Simulation summary

[r2SCAN+rVV10] Rb2KTaSe4 (I-42m, #121): effective mass of holes in the a–b plane = 1.2 mₑ, effective mass of holes in the c direction = 1.6 mₑ
[r2SCAN+rVV10] C8H12N6O7 (P2_1, #4): nearest-neighbour C–C distance = 1.38 angstrom
[r2SCAN+U] Ba2NdCu2NbO8 (P4/mmm, #123): volume = 13.5 Å³ per atom
[r2SCAN+U shifted to the HSE06 gap] CaNi3(P2O7)2 (P21/c): refractive index in the long-wavelength limit = 1.70, ε_inf = 2.91, index of refraction at 589 nm = 1.72, optical birefringence (λ → ∞) = 0.014, optical anisotropy Δn (589 nm) = 0.015, Abbe coefficient = 66
[r2SCAN meta-GGA] Y2Ga (Pmmn): g(EF) = 0.53 per eV per atom
[r2SCAN meta-GGA] Sr2CaPt4Ga3 (P-4m2, #115): density of states at the Fermi energy including spin-orbit interaction = 0.50 per eV per atom
[r2SCAN meta-GGA] LaZrS3 (Cmcm, #63) (remark: metallic, and in good metals electrons carry most of the heat): ratio of bulk modulus to shear modulus = 2.04, longitudinal elastic wave velocity (vl) = 5.57 km s⁻¹, transverse sound velocity = 3.03 km s⁻¹, Debye sound velocity vD = 3.38 km s⁻¹, Debye temperature θD = 358 K, minimum lattice thermal conductivity κ_min = 0.82 W/(m·K)
[r2SCAN+rVV10] FrVS3 (P-1, #2): volume = 27.9 Å³ per atom